With HISS, we obtain for H interstitial near the nitrided SiO2/4H-SiC interface on the polar faces (1.9 Å into the a-SiO2 film from interface 1 (Si-polar 4H-SiC(0001) in contact with nitrided SiO2), 1-fold N-coordinated at charge +1, 1-fold Si-coordinated at charge -1) (remark: one site in one model; one charge is only metastable; the same calculation in HSE06 missed its lab check) a thermodynamic transition level ε(+1/0) relative to the 4H-SiC valence band maximum of 4.26 eV.